Computed values

1. Mo4W5Nb(110) surface in P4/mmm, tetragonal, 8.9 Å film: DFT (r2SCAN) (remark: doubtful) D(E) averaged from about 0.2 eV below to about 0.2 eV above E_F 0.706 states/eV per atom
2. BiAg2BaAs in P4/nmm, tetragonal: HSEsol (remark: doubtful) D(E) averaged from about 0.2 eV below to about 0.2 eV above E_F 0.258 states/eV per atom